Within HISS, an O vacancy near the interface of amorphous Y2O3 on amorphous SiO2 (4.3 Å into the amorphous Y2O3 from interface 1, at a site bonded to 3 Y) (remark: one site in one model; a lower structure may be missing; the same calculation in HSE06 missed its lab check) is found to have a transition level above valence band of amorphous Y2O3 (+2/+1) of 4.26 eV.